formula & space group & system & functional & remark & result \\
\hline
BiPt2Y2 & P4/mbm, tetragonal & lanthanum substituting for yttrium, 1 in 12 & optB88-vdW & - & density of states within about 0.4 eV of the Fermi level 0.441 states/eV per atom \\
purple gold (AuAl2) & - & - & DFT-HSE06 & doubtful & density of states within about 0.4 eV of the Fermi level 0.301 states/eV per atom \\
Sn2Ag & I4/mmm, tetragonal & neutral carbon interstitial defect, 27-atom cell & BEEF-vdW & - & density of states within about 0.4 eV of the Fermi level 0.403 states/eV per atom \\
Sn8GaTlZn6Ba4 & I-42m, tetragonal & - & DFT-HSE06 & - & density of states within about 0.4 eV of the Fermi level 0.223 states/eV per atom; energy of mixing from Ba2Zn3GaSn4 and Ba2Zn3TlSn4 in the P-4m2 structure -2.427 meV/atom \\
VTi5N3 & Cmmm, orthorhombic & carbon substituting for nitrogen (site 4 of 4), 1 in 12 & DFT-PBEsol & - & density of states within about 0.4 eV of the Fermi level 0.538 states/eV per atom \\
Ni4TiP2 & P4_2/mnm, tetragonal & - & HSE12s & - & density of states within about 0.4 eV of the Fermi level 0.525 states/eV per atom \\
SnLa5Ge2 & Fmmm, orthorhombic & neutral missing tin atom, 32-atom cell & DFT-r2SCAN & - & density of states within about 0.4 eV of the Fermi level 1.074 states/eV per atom \\
Ca2Mg3Zn & P63/mmc & - & DFT (LDA) & - & density of states within about 0.4 eV of the Fermi level 0.589 states/eV per atom \\
PtBaN & P4_2/mmc, tetragonal & neutral missing platinum atom, 24-atom cell & DFT-HSE06 & - & density of states within about 0.4 eV of the Fermi level 0.281 states/eV per atom \\
Cu4Zr3Ge2 & P31m, trigonal & platinum substituting for copper (9-fold site), 1 in 12 & DFT-r2SCAN & - & density of states within about 0.4 eV of the Fermi level 0.381 states/eV per atom \\
TiVInC & P63mc & - & DFT-PBEsol & - & density of states within about 0.4 eV of the Fermi level 0.555 states/eV per atom \\
AlIrRuMo5 & Pmm2, orthorhombic & neutral ruthenium-on-iridium antisite, 32-atom cell & r²SCAN+SOC & - & density of states within about 0.4 eV of the Fermi level 0.619 states/eV per atom \\